Computed values

NaHgBiF6 (P3) was studied in HSE06 hybrid DFT, where its calculated bandgap energy equals 4.76 eV. Ba3GeSn2O9 (P-3m1) was studied in SevenNet-0 (machine-learned potential), where its elastic constant C44 equals 80.76 GPa, its Voigt-Reuss-Hill Poisson ratio ν_VRH equals 0.237, its isotropic aggregate VP equals 6.021 km s⁻¹, its speed of sound (shear waves, polycrystal) equals 3.535 km s⁻¹ and its elastic Debye temperature θD equals 485.3 K.